Computed values

La2Ni2Ga [#15], In atom occupying a Ga lattice site (In_{Ga}), on 1 of 6 sublattice sites by DFT-PBEsol => substitution energy 0.39 eV
indium nitride (InN), Se atom occupying an In lattice site (Se_{In}), on 1 of 24 sublattice sites by DFT (LDA) => substitution energy 3.80 eV
In2GaBAs4 [Pm], N substituting for As (site 7 of 8), 1 in 16 by MACE-MPA-0 (machine-learned potential) => substitution energy 0.81 eV
Hf3S5Te [P3m1], Cl substituting for S (site 3 of 5), 1 in 20 by PET-MAD-S 1.6 (machine-learned potential) (remark: doubtful: it includes the strain energy of another functional's geometry) => substitution energy -0.13 eV
Ti5P3 [#193], vanadium atom occupying a Ti lattice site (5-fold site), on 1 of 20 sublattice sites by DFT-PBEsol => substitution energy 0.78 eV
CuAu-ordered copper indium sulfide [#115], Hf atom occupying an In lattice site (Hf_{In}), on 1 of 8 sublattice sites by MACE-MPA-0 (machine-learned potential) => substitution energy -1.71 eV
Y8Sb3Te4S [#166], Ge atom occupying a Sb lattice site (Ge_{Sb}), on 1 of 6 sublattice sites by DFT-r2SCAN => substitution energy 0.03 eV
KLiS [P63/mmc], Cl substituting for S, 1 in 8 by WC (remark: doubtful: it includes the strain energy of another functional's geometry) => substitution energy 0.90 eV
Al4Zr2C5 [#166], La atom occupying a Zr lattice site (La_{Zr}), on 1 of 8 sublattice sites by DFT-r2SCAN => substitution energy 3.88 eV
Sc4IrZn3 [#123], W atom occupying a Sc lattice site (W_{Sc}), on 1 of 16 sublattice sites by DFT-r2SCAN => substitution energy 2.38 eV
NbRh [#123], vanadium atom occupying a Nb lattice site, on 1 of 16 sublattice sites by DFT-PBEsol => substitution energy 0.16 eV
wolframite-type InVO4 [P2/c], As substituting for O (2-fold site), 1 in 16 by MS-PBEl (remark: doubtful: it includes the strain energy of another functional's geometry) => substitution energy 3.73 eV